{"formula": "VTcB2", "sg": "I4_1md, #109", "case": "compare: mixture", "xc": "PBEsol", "volume V from the PBE functional revised for solids (PBEsol) [Å^3/atom]": 9.22, "PBEsol formation energy [eV per atom]": -0.689}
{"formula": "Pb2YOsO6", "sg": "C2/m, #12", "xc": "r2SCAN", "heat of formation [eV per atom]": -1.88}
{"formula": "Li3AuS2", "sg": "Ibam", "xc": "r2SCAN", "magnetic moment [Bohr magnetons per atom]": 0.00}
{"formula": "InSnBi7", "sg": "R-3m, #166", "xc": "r2SCAN", "magnetic moment [Bohr magnetons per atom]": 0.00}